Calculated properties

## Ag2HgI4 (I-4), neutral I vacancy, 35-atom cell
r2SCAN results
net spin moment of the cell: 1 μB
largest spin moment on one atom: 0.257 μB

## RuNi6Cu (P4/mmm, #123), neutral antisite copper on the ruthenium sublattice (Cu_Ru), calculated in a cell of 32 atoms
vdW-DF2 results
remark: doubtful
net spin moment of the cell: 6.536 μB

## Hf2Sn2S5Se3 (P3m1, #156), neutral sulfur vacancy (V_S) (site 5 of 5), calculated in a cell of 48 atoms
r²SCAN+D3(BJ) results
remark: doubtful: the moment doesn't fit the electron count, so bands are partly filled on this k-mesh
net spin moment of the cell: 1.527 μB
largest spin moment on one atom: 0.166 μB

## YHBrI, neutral bromine vacancy (V_Br) in a sheet, calculated in a cell of 36 atoms
PBEsol results
net spin moment of the cell: 1 μB

## Ga3Al2BAs6 (P3m1), Ge substituting for Al (site 1 of 2), 1 in 6
mBEEF results
remark: doubtful
net spin moment of the cell: 0.375 μB
largest spin moment on one atom: 0.061 μB

## Sr3Ti2SnO9 (P-3m1, #164), neutral antisite titanium on the strontium sublattice (Ti_Sr) (site 1 of 2), calculated in a cell of 30 atoms
DD-r²SCANH results
net spin moment of the cell: 2 μB
largest spin moment on one atom: 1.677 μB

## delafossite LaCuO2 (R-3m), Pt substituting for Cu, 1 in 8
PBEsol results
net spin moment of the cell: 1 μB
largest spin moment on one atom: 0.398 μB

## Ba2BiTaO6 (R-3, #148), yttrium on the tantalum site (Y_Ta), 1 out of 4
PBEsol results
remark: doubtful
net spin moment of the cell: 0.174 μB
largest spin moment on one atom: 0.016 μB

## Ga4VO8 (C2/m, #12), cobalt on the gallium site (Co_Ga) (4-fold site), 1 out of 8
PBEsol results
remark: doubtful: the moment doesn't fit the electron count, so bands are partly filled on this k-mesh
net spin moment of the cell: 4.5 μB
largest spin moment on one atom: 2.410 μB

## SnTiO3 (P-1, #2), bismuth on the tin site (Bi_Sn), 1 out of 6
LDA results
net spin moment of the cell: 0.998 μB
largest spin moment on one atom: 0.648 μB

## MgMnCr4Se8 (I-4m2, #119), cadmium on the chromium site (Cd_Cr), 1 out of 8
SCAN+rVV10 results
net spin moment of the cell: 30 μB
largest spin moment on one atom: 4.317 μB

## SnGe10Si (P3m1, #156), neutral germanium vacancy (V_Ge) (site 9 of 10), calculated in a cell of 48 atoms
BEEF-vdW results
remark: doubtful
net spin moment of the cell: 0.222 μB
largest spin moment on one atom: 0.037 μB

## In2Ga6Se7S (P3m1, #156), chlorine on the selenium site (Cl_Se) (site 3 of 7), 1 out of 21
DD-PBE0 results
remark: doubtful
net spin moment of the cell: 1 μB

## ordered In0.875Ga0.125P (Fmm2, #42), neutral antisite phosphorus on the indium sublattice (P_In) (site 1 of 3), calculated in a cell of 32 atoms
AM05 results
remark: doubtful
net spin moment of the cell: 0.166 μB
largest spin moment on one atom: 0.020 μB

## Li2O (Pnma), P substituting for O, 6.25% P
PBEsol results
net spin moment of the cell: 1 μB
largest spin moment on one atom: 0.364 μB

## Cd4MnSe4Te (I-4, #82), iodine on the tellurium site (I_Te), 1 out of 4
HSE06+SOC results
remark: doubtful: the k-mesh, or the interpolation on it, may be too coarse
net spin moment of the cell: 20.99 μB